* ZrIrAl (space group P-62m): optPBE-vdW (remark: doubtful: it includes the strain energy of another functional's geometry) enthalpy of formation -1.0 eV per atom
* Co4Ag (space group R-3m): r2SCAN meta-GGA enthalpy of formation 0.2 eV per atom
* Nb2VSe4Te2 (space group P3m1): HSE06 hybrid DFT (remark: doubtful: it includes the strain energy of another functional's geometry) enthalpy of formation -0.8 eV per atom
* Ba5Sb2OSe (space group P4/mmm): r2SCAN meta-GGA enthalpy of formation -1.9 eV per atom
* CuMn2Se4 (space group C2/m): DFT (PBEsol) enthalpy of formation -0.3 eV per atom
* Mg2YIn3 (space group Cmmm): DFT-LDA (remark: doubtful: it includes the strain energy of another functional's geometry) enthalpy of formation -0.4 eV per atom
* Hf4Fe4Co2Rh2AlIn3 (space group Fmm2): r2SCAN meta-GGA enthalpy of formation -0.3 eV per atom
* monoclinic NiWO4: r2SCAN meta-GGA (remark: not the ground state) enthalpy of formation -2.0 eV per atom; vs observed: formation enthalpy = -270.9 kcal/mol (298 K)